BiZrO3F [P-1] was studied in r2SCAN+rVV10, where its net spin moment equals 0.00 μB per atom.
Within DFT-r2SCAN, the (112) surface plane of double perovskite Sr₂CuTeO₆ is found to have a surface energy σ of 1.11 J/m2.